Task: estimate the optB88-vdW//rev-vdW-DF2 result for the reaction CCF* → CF* + C* on Ir(111) (remark: not checked against measurements).
Answer: Δ_rE for separately adsorbed species -1.00 eV